DFT results

| formula | space group | functional | result |
|---|---|---|---|
| layered perovskite La₂Ti₂O₇ | P2₁ | r2SCAN | mean phonon frequency (La) 126 cm-1; mean phonon frequency (Ti) 325 cm-1; mean phonon frequency (O) 405 cm-1 |
| La₂OS₂ | Pnma | r2SCAN | mean phonon frequency (La) 121 cm-1; mean phonon frequency (O) 350 cm-1; mean phonon frequency (S) 205 cm-1 |
| copper scandium indium oxide (Cu₂ScInO₄) | P3̄m1 | r2SCAN | mean phonon frequency (Cu) 158 cm-1; mean phonon frequency (Sc) 261 cm-1; mean phonon frequency (In) 177 cm-1; mean phonon frequency (O) 457 cm-1 |
| ZnNiP₄O₁₂ | C2/c | r²SCAN+U | mean phonon frequency (Zn) 166 cm-1; mean phonon frequency (Ni) 224 cm-1; mean phonon frequency (P) 644 cm-1; mean phonon frequency (O) 536 cm-1 |
| manganese iron fluoride (MnFeF₅) | C2/c | r²SCAN+U | mean phonon frequency (Mn) 192 cm-1; mean phonon frequency (Fe) 282 cm-1; mean phonon frequency (F) 272 cm-1 |
| spinel Ni₂GeO₄ | - | r²SCAN+U | mean phonon frequency (Ni) 237 cm-1; mean phonon frequency (Ge) 295 cm-1; mean phonon frequency (O) 484 cm-1 |
| SnAs₂O₄ | P2₁/c | r2SCAN | mean phonon frequency (Sn) 116 cm-1; mean phonon frequency (As) 231 cm-1; mean phonon frequency (O) 414 cm-1 |
| Ba₃MgSb₂O₉ | P3̄m1 | r2SCAN | mean phonon frequency (Ba) 116 cm-1; mean phonon frequency (Mg) 291 cm-1; mean phonon frequency (Sb) 237 cm-1; mean phonon frequency (O) 391 cm-1 |
| cubic Ti₂C | - | r2SCAN | mean phonon frequency (Ti) 270 cm-1; mean phonon frequency (C) 599 cm-1 |
| GeTe₂ | I4̄2d | r²SCAN+rVV10 | mean phonon frequency (Ge) 178 cm-1; mean phonon frequency (Te) 92 cm-1 |
| Fe₁₅Ni intermetallic | Pm3̄m | r2SCAN | mean phonon frequency (Fe) 223 cm-1; mean phonon frequency (Ni) 210 cm-1 |
| PbBi2Nb2O9 | Cmc21 | r2SCAN | mean phonon frequency (Pb) 76 cm-1; mean phonon frequency (Bi) 97 cm-1; mean phonon frequency (Nb) 250 cm-1; mean phonon frequency (O) 386 cm-1 |
| bismuth iron titanium oxide (Bi₂FeTiO₆) | P1 | r²SCAN+U | mean phonon frequency (Bi) 95 cm-1; mean phonon frequency (Fe) 199 cm-1; mean phonon frequency (Ti) 312 cm-1; mean phonon frequency (O) 377 cm-1 |
| Li6WN4 | P42/nmc | r2SCAN | mean phonon frequency (Li) 431 cm-1; mean phonon frequency (W) 201 cm-1; mean phonon frequency (N) 515 cm-1 |
| Na₂Ti₂As₂O | I4/mmm | r2SCAN | mean phonon frequency 209 cm-1; Debye temperature of the mean phonon frequency 401 K; widest phonon gap 73 cm-1; zero point energy 38.9 meV/atom; isochoric specific heat at 298 K 0.513 J/(g K) |
| RbMgCl3 | P63/mmc | r²SCAN+rVV10 | mean phonon frequency (Rb) 59 cm-1; mean phonon frequency (Mg) 252 cm-1; mean phonon frequency (Cl) 154 cm-1 |
| platinum selenide (PtSe₄) | P2₁/c | r²SCAN+rVV10 | mean phonon frequency (Pt) 134 cm-1; mean phonon frequency (Se) 156 cm-1 |
| magnesium chromium selenide (MgCr₄Se₈) | F4̄3m | r2SCAN | mean phonon frequency 166 cm-1; Debye temperature of the mean phonon frequency 318 K; widest phonon gap 50 cm-1; zero point energy 30.8 meV/atom; isochoric specific heat at 298 K 0.353 J/(g K) |
| Tl3BS3 | P21/m | r2SCAN | mean phonon frequency (Tl) 42 cm-1; mean phonon frequency (B) 613 cm-1; mean phonon frequency (S) 204 cm-1 |
| calcium iron nitride (Ca₁₁Fe₂N₁₀) | Cm | r2SCAN | mean phonon frequency (Ca) 212 cm-1; mean phonon frequency (Fe) 312 cm-1; mean phonon frequency (N) 415 cm-1 |
| SrYAgTe₂Se | Cmcm | r²SCAN+rVV10 | mean phonon frequency (Ag) 87 cm-1; mean phonon frequency (Sr) 92 cm-1; mean phonon frequency (Y) 126 cm-1; mean phonon frequency (Te) 100 cm-1; mean phonon frequency (Se) 136 cm-1 |
| K2MnV2O7 | P-421m | r²SCAN+U | mean phonon frequency (K) 115 cm-1; mean phonon frequency (Mn) 193 cm-1; mean phonon frequency (V) 410 cm-1; mean phonon frequency (O) 415 cm-1 |
| manganese tantalum molybdenum oxide (MnTaMoO₆) | P4₂nm | r²SCAN+U | mean phonon frequency (Mn) 198 cm-1; mean phonon frequency (Ta) 157 cm-1; mean phonon frequency (Mo) 248 cm-1; mean phonon frequency (O) 436 cm-1 |
| BaVF6 | P-1 | r²SCAN+U | mean phonon frequency (Ba) 88 cm-1; mean phonon frequency (V) 369 cm-1; mean phonon frequency (F) 281 cm-1 |
| sodium thallium molybdenum fluoride (NaTl₂MoF₆) | Fm3̄m | r²SCAN+U | mean phonon frequency (Na) 225 cm-1; mean phonon frequency (Tl) 40 cm-1; mean phonon frequency (Mo) 229 cm-1; mean phonon frequency (F) 233 cm-1 |
| DyMgSn | I4/mmm | r2SCAN | mean phonon frequency (Dy) 96 cm-1; mean phonon frequency (Mg) 206 cm-1; mean phonon frequency (Sn) 116 cm-1 |
| vanadium germanide (VGe₂) | P6₂22 | r2SCAN | mean phonon frequency (V) 229 cm-1; mean phonon frequency (Ge) 176 cm-1 |
| marcasite-type RuP2 | Pnnm | r2SCAN | mean phonon frequency (Ru) 226 cm-1; mean phonon frequency (P) 350 cm-1 |
| lead zirconium sulfide (PbZrS₃) | Pnma | r2SCAN | mean phonon frequency (Pb) 58 cm-1; mean phonon frequency (Zr) 148 cm-1; mean phonon frequency (S) 231 cm-1 |
| moganite (SiO₂) | C2/c | r2SCAN | mean phonon frequency (Si) 608 cm-1; mean phonon frequency (O) 546 cm-1 |
| (H₃O)(HF)₃F | P1̄ | r²SCAN+rVV10 | mean phonon frequency (O) 479 cm-1; mean phonon frequency (H) 1578 cm-1; mean phonon frequency (F) 248 cm-1 |
| ordered lithium ferrite (LiFe₅O₈) | - | r²SCAN+U | mean phonon frequency (Li) 352 cm-1; mean phonon frequency (Fe) 259 cm-1; mean phonon frequency (O) 439 cm-1 |